{"formula": "cubic Re3Fe", "sg": "Pm-3m", "xc": "DFT-r2SCAN", "density [g/cm³]": 18.36, "energy above competing phases [meV/atom]": 112, "cohesive energy [eV/atom]": 6.71, "states at Fermi level [per eV per atom]": 0.65}
{"formula": "tetragonal Fe5Ga3Ge2", "sg": "P4/mmm", "case": "spin polarization neglected", "xc": "DFT-r2SCAN", "density [g/cm³]": 9.09, "cohesive energy [eV/atom]": 3.73, "states at Fermi level [per eV per atom]": 0.965}
{"formula": "orthorhombic BiInO4", "sg": "Cmmm", "xc": "r2SCAN+rVV10", "density [g/cm³]": 8.09, "energy above competing phases [meV/atom]": 24, "cohesive energy [eV/atom]": 4.10}
{"formula": "Cs3SbH2", "sg": "P-1", "xc": "DFT-r2SCAN", "density [g/cm³]": 3.76, "energy above competing phases [meV/atom]": 26, "cohesive energy [eV/atom]": 1.91}
{"formula": "orthorhombic SrCuO2", "xc": "r2SCAN+U+rVV10", "density [g/cm³]": 5.40, "energy above competing phases [meV/atom]": -1, "measured": "density 5.32 g/cm³ (single crystal, X-ray density)"}
{"formula": "monoclinic MgCoF6", "sg": "C2/m", "xc": "r2SCAN+U", "density [g/cm³]": 3.43, "energy above competing phases [meV/atom]": 17}
{"formula": "orthorhombic Nb4CoPt3", "sg": "Pmm2", "xc": "DFT-r2SCAN", "density [g/cm³]": 13.27, "energy above competing phases [meV/atom]": 62, "cohesive energy [eV/atom]": 6.44, "states at Fermi level [per eV per atom]": 0.66}
{"formula": "monoclinic Gd2SCl4", "sg": "C2/c", "xc": "r2SCAN+rVV10", "density [g/cm³]": 4.95, "energy above competing phases [meV/atom]": -1, "cohesive energy [eV/atom]": 5.04}
{"formula": "L12 Mn3Ge", "sg": "Pm-3m", "xc": "DFT-r2SCAN", "density [g/cm³]": 7.11, "energy above competing phases [meV/atom]": 23, "states at Fermi level [per eV per atom]": 0.55}
{"formula": "tetragonal Sr3Cr2O7", "sg": "I4/mmm", "xc": "r2SCAN+U", "density [g/cm³]": 5.41, "energy above competing phases [meV/atom]": 6}
{"formula": "orthorhombic CsTe4", "sg": "Pbcm", "xc": "r2SCAN+rVV10", "density [g/cm³]": 5.09, "energy above competing phases [meV/atom]": 31, "cohesive energy [eV/atom]": 2.61}
{"formula": "orthorhombic Li3CaCuN2", "sg": "Imma", "xc": "DFT-r2SCAN", "density [g/cm³]": 2.84, "energy above competing phases [meV/atom]": 28, "cohesive energy [eV/atom]": 3.44}
{"formula": "cubic Co8N", "sg": "Fm-3m", "xc": "DFT-r2SCAN", "density [g/cm³]": 8.75, "energy above competing phases [meV/atom]": 86, "cohesive energy [eV/atom]": 4.65, "states at Fermi level [per eV per atom]": 0.77}
{"formula": "cubic chromium metal", "sg": "Im-3m", "case": "spin polarization neglected", "xc": "DFT-r2SCAN", "density [g/cm³]": 7.63, "cohesive energy [eV/atom]": 3.23, "states at Fermi level [per eV per atom]": 0.585, "measured": "Cr (Im-3m): density 7200 kg/m³ (at STP), cohesive energy 4.03 eV per atom (heat of sublimation)"}
{"formula": "Rb2NaAlO3", "sg": "P-1", "xc": "r2SCAN+rVV10", "density [g/cm³]": 3.76, "energy above competing phases [meV/atom]": 33, "cohesive energy [eV/atom]": 4.33}
{"formula": "MnAl5", "sg": "P-62m", "xc": "DFT-r2SCAN", "density [g/cm³]": 3.54, "energy above competing phases [meV/atom]": 60, "cohesive energy [eV/atom]": 3.63, "states at Fermi level [per eV per atom]": 0.41}